DFT results

DFT-PBEsol gives the YNi<sub>2</sub>P<sub>2</sub> (100) surface [I4/mmm] (5.7 Å thick layer) a mean distance to the nearest neighbour of 2.329 Å, a distance between the film's outermost nuclei of 4.038 Å and a shortest distance between two atoms of 2.172 Å.

PBE+D3(BJ) predicts that a sheet of CuSnO2 [P4mm] (2 layers) has a mean distance to the nearest neighbour of 2.023 Å, a height between the outermost atoms of 5.942 Å and a mean spacing of the layers of 4.386 Å.

revPBE+D3(BJ) gives rhombohedral silver antimony telluride a density of states within about 0.2 eV of the Fermi level of 0.253 states/eV per atom and a mean Fermi velocity of 7.100 10⁵ m/s.

DFT-PBEsol gives Cd5S2Se2Te [I-4m2] a shear modulus (Hill average) of 15.61 GPa, a Young's modulus (Hill average) of 42.61 GPa, an elastic constant C11 of 80.39 GPa, an elastic constant C12 of 32.63 GPa and an elastic constant C13 of 46.41 GPa.

DFT-PBEsol gives the (010) surface of ScCoSi [Pnma] (3.9 Å film) a work function of 3.5 eV.

DFT-PBE gives a neutral Si-site vacancy (V<sub>Si</sub>) (next to 3 Co, 1 Ni and 6 Si) in Co<sub>3</sub>NiSi<sub>8</sub> [Pmmm] (24-atom cell, μ<sub>i</sub> = μ<sub>i</sub>(pure element)) a formation energy of 2.1 eV.

DFT-r2SCAN gives the (111) surface of TiGa3 [Pm-3m] (4.5 Å film) a density of states within about 0.2 eV of the Fermi level of 0.552 states/eV per atom.

DFT (LDA) gives Fe at the Mo position (Fe<sub>Mo</sub>) in a sheet of MoS<sub>2</sub> (molybdenum disulphide) (14.3% Fe substitution) a height between the outermost atoms of 3.149 Å, a mean distance from the doped site to its 6 nearest neighbours of 2.239 Å and a change in area per atom of -0.538 %.

DFT-PBEsol gives the GeSiCSn (11-20) surface [P3m1] (3.7 Å thick layer) a surface energy of 0.9 J/m².

DFT-PBEsol predicts that Ga at the Ge position (Ga<sub>Ge</sub>) in GeSi<sub>7</sub> [R3] (on 1 of 4 sublattice sites) has a density of states within about 0.4 eV of the Fermi level of 0.143 states/eV per atom.

DFT-PBE predicts that N at the C position (N<sub>C</sub>) (site 1 of 2) in Si<sub>3</sub>C<sub>2</sub>Ge [P2<sub>1</sub>] (on 1 of 8 sublattice sites) has a density of states within about 0.4 eV of the Fermi level of 0.204 states/eV per atom.

DFT-r2SCAN gives a neutral Sb-on-Se antisite (next to 3 In and 3 Sb) in a sheet of InSbSe3 (35-atom cell, from the pure elements) a formation energy of 1.6 eV.